With vdW-DF-cx, we obtain for AuCl (Cmme) a volume of 25 Å³ per atom.